| compound | space group | case | theory | result |
|---|---|---|---|---|
| Al₈Si | #139 | substitutional thallium impurity at the aluminum site (next to 10 Al and 2 Si), on 1 of 64 sublattice sites | GGA-PBEsol | density of electronic states g(E) within roughly 0.4 eV on either side of the Fermi level 0.409 states/eV per atom |
| CsLuTe₂(112̄0) surface | #166 | 4.4 Å thick | HSE06 | avg. NN distance rNN 3.169 angstrom; distance between the top and bottom atomic planes of the slab 2.965 angstrom; minimum interatomic distance 2.913 angstrom |